When a (11-20) slab of Co2AgAl (P3m1) (film 6.7 angstroms in thickness) is calculated with r2SCAN+rVV10, the workfunction is 4.34 eV.
When a (110) slab of Ru4RhPt3 (P4mm) (film 3.8 angstroms in thickness) is calculated with DFT (PBEsol), the workfunction is 5.42 eV.
When the (110) surface of V2MoMn (F-43m) (4.2 Å film) is calculated with HSE06 hybrid DFT, the workfunction is 4.55 eV.
We ran r2SCAN+SOC on a (110) film of YbIr (about 12 Å thick, with Ag for the outermost Ir) and found that its workfunction is 3.39 eV.
When a (11-20) slab of VWAl (P3m1) (film 4.3 angstroms in thickness) is calculated with vdW-DF-C09, the workfunction is 4.40 eV.
When a (010) slab of Ba6Mg2In (Fmmm) (film 14.9 angstroms in thickness) is calculated with HSE06 hybrid DFT, the workfunction is 2.42 eV.
We ran r2SCAN+SOC on the (001) surface of ZrIr2 (I41/amd) (12.3 Å film) and found that its workfunction is 4.64 eV.
When a (100) film of Ba2PtPd (about 11 Å thick (on the ordered crystal's own axes), with Ni for the outermost Pd) is calculated with r2SCAN meta-GGA, the workfunction is 2.42 eV.
We ran mBEEF on a (110) slab of TaV2Fe3 (P4/mmm) (film 9.9 angstroms in thickness) and found that its workfunction is 4.67 eV.
When the (100) surface of YPd2Sn2 (P4/nmm) (6.6 Å film) is calculated with r2SCAN+SOC, the workfunction is 4.11 eV.
When a (11-20) slab of Co3Zn (P-6m2) (film 6.3 angstroms in thickness) is calculated with r2SCAN+rVV10, the workfunction is 4.39 eV.
We ran r2SCAN+rVV10 on a (100) slab of Sc3NiC4 (Immm) (film 8.5 angstroms in thickness) and found that its workfunction is 3.97 eV.
We ran r2SCAN+rVV10 on a (001) slab of LaCo4B4 (P42/n) (film 5.6 angstroms in thickness) and found that its workfunction is 4.00 eV.
When a thin film exposing the (001) face of Ta3GeSi5 (film thickness ca. 13 Å, {0001} surface in the underlying hexagonal setting, Ga substitution at the outermost Si positions) is calculated with WC, the workfunction is 3.93 eV.
When the (100) surface of UCuBi2 (P4/nmm) (4.5 Å film) is calculated with r2SCAN+SOC (remark: not the ground state), the workfunction is 4.05 eV.
When the (110) surface of PtAg2Cu3 (Pmmm) (6.6 Å film) is calculated with rMS-RPBEl, the workfunction is 4.64 eV.
We ran BEEF-vdW on the (100) surface of TaB (Cmcm) (8.2 Å film) and found that its workfunction is 4.47 eV. As measured, TaB (Cmcm) has a work function of 2.89 eV.
We ran r2SCAN+D3(BJ) on the (11-20) surface of MgSc2O (R3m) (9.6 Å film) and found that its workfunction is 3.21 eV.
When a (11-20) slab of Pd2CuAl3 (P-3m1) (film 8.5 angstroms in thickness) is calculated with r2SCAN meta-GGA, the workfunction is 4.76 eV.
We ran HSE06 hybrid DFT on a (101) slab of Sc3RhAu2 (P4/mmm) (film 9.4 angstroms in thickness) and found that its workfunction is 3.44 eV.
We ran HSEsol on a (11-20) slab of CaMgAu2 (R-3m) (film 7.0 angstroms in thickness) and found that its workfunction is 3.15 eV.
When a (110) slab of Ti2Te (I4/mmm) (film 12.3 angstroms in thickness) is calculated with HISS, the workfunction is 3.53 eV.
When a (001) slab of ScHfAg (Pnma) (film 12.1 angstroms in thickness) is calculated with DFT (PBEsol), the workfunction is 3.81 eV.
When a freestanding sheet of ZrTi2Te6 (P-31m) (2 layers thick) is calculated with rev-vdW-DF2, the workfunction is 5.11 eV.
When a (11-20) slab of TiMoC (R3m) (film 4.5 angstroms in thickness) is calculated with HSE06 hybrid DFT, the workfunction is 3.49 eV.
When a (111) slab of Mg3Ga (Pm-3m) (film 10.0 angstroms in thickness) is calculated with DFT (PBEsol), the workfunction is 3.85 eV.
We ran r2SCAN meta-GGA on a (010) slab of NbRh (P21/m) (film 9.1 angstroms in thickness) and found that its workfunction is 4.51 eV.
When a (110) slab of TiFeCoGa (F-43m) (film 8.1 angstroms in thickness) is calculated with DFT (PBEsol), the workfunction is 4.61 eV.
When a (010) slab of Hf2NbVN4 (Cm) (film 7.8 angstroms in thickness) is calculated with optPBE-vdW, the workfunction is 3.88 eV.
We ran HSE06 hybrid DFT on a thin film exposing the (10-10) face of ruthenium monoboride (thickness of about 12 Å, with substitution of the outermost B by P) and found that its workfunction is 5.20 eV.
We ran r2SCAN meta-GGA on a (100) slab of AuSnAs (C2) (film 10.0 angstroms in thickness) and found that its workfunction is 4.98 eV.
We ran DFT (PBEsol) on the (110) surface of Ti3Pt5 (P4/mmm) (11.7 Å film) and found that its workfunction is 4.68 eV.